Computed values

* GeSi7O16 in P3121: HSE06 formation energy -2.76 eV per atom
* BiTlMg in P4/nmm: r2SCAN+rVV10 formation energy -0.20 eV per atom
* ZrHf2MgN4 in P4/mmm: r2SCAN formation energy -1.82 eV per atom
* Sc4Ge2O4Te in C2/c: r2SCAN formation energy -2.61 eV per atom
* Li3O2F in P63/mmc: rev-vdW-DF2 formation energy -2.04 eV per atom
* Al4CuAs3TeSe in Imm2: r2SCAN formation energy -0.60 eV per atom
* BeHfAs in P-6m2: r2SCAN+rVV10 formation energy -0.43 eV per atom
* Cd in Fm-3m: r2SCAN+rVV10 formation energy 0.02 eV per atom [experiment: Cd (α): formation enthalpy -0.14 kcal/mol (298 K, relative to gamma Cd)]
* K2TlW2Mo2O12 in P-4m2: r2SCAN formation energy -2.13 eV per atom
* MgCuF4 in Cmmm: r2SCAN+U formation energy -2.83 eV per atom
* InPb5Te4 in I4/mmm: PBEsol formation energy -0.21 eV per atom
* Pb2Tl in P-3m1: r2SCAN formation energy -0.01 eV per atom
* PtGa2V2Te7 in P63/mmc: r2SCAN+D4 formation energy -0.48 eV per atom
* NaBi3Ge2As6O24 in P-3: HSE06 formation energy -1.38 eV per atom
* AuBeCuGeTe4 in I-4: HSE06+D3 formation energy -0.15 eV per atom
* Sn3GeSe4 in Pm: r2SCAN+rVV10 formation energy -0.41 eV per atom
* W3SnO9 in P6/mmm: r2SCAN formation energy -2.12 eV per atom
* W3V2O14 in P21/m: r2SCAN+U formation energy -2.22 eV per atom
* Ti5Al3Fe2N10 in P3m1: r2SCAN formation energy -1.47 eV per atom
* Hg3Mg5Se16 in R-3: r2SCAN+rVV10 formation energy -0.65 eV per atom
* Hf4Te3Se5 in Pm: r2SCAN formation energy -1.35 eV per atom
* Cu4S5 in I-42m: r2SCAN+rVV10 formation energy -0.12 eV per atom
* Cu7Mn in Fm-3m: r2SCAN formation energy 0.01 eV per atom
* Os2TaSc in Fm-3m: r2SCAN formation energy -0.61 eV per atom
* PrBa2AsS2 in I4/mmm: r2SCAN+rVV10 formation energy -2.15 eV per atom
* Ti4V3Co in Im-3m: r2SCAN formation energy -0.10 eV per atom
* Nb5V4O12 in Pm: r2SCAN+U formation energy -2.38 eV per atom
* SnCs4O4 in P-421c: r2SCAN formation energy -1.57 eV per atom
* Ti2NaBrCl8 in P21: r2SCAN+U+rVV10 formation energy -1.73 eV per atom
* Ba6Mn5O15 in R32: r2SCAN+U formation energy -2.59 eV per atom
* TiHfN2 in P63/mmc: PBEsol formation energy -1.86 eV per atom
* PaLaO4 in R-3m: r2SCAN formation energy -3.99 eV per atom